Calculated properties

Task: estimate the r²SCAN result for Ta9B16N25 in P3.
Answer: magnetic moment 0.03 μ_B/atom

Task: estimate the r²SCAN+rVV10 result for Pb2ZrO5 in P21/c.
Answer: heat of formation -2.08 eV per atom

Task: estimate the r²SCAN result for Ca3SiSe5 in Pnma.
Answer: computed E_g 2.03 eV

Task: estimate the r²SCAN result for the (010) surface of Mn3CuPo4 in Pccm (no spin).
Answer: E_surf 0.05 J/m^2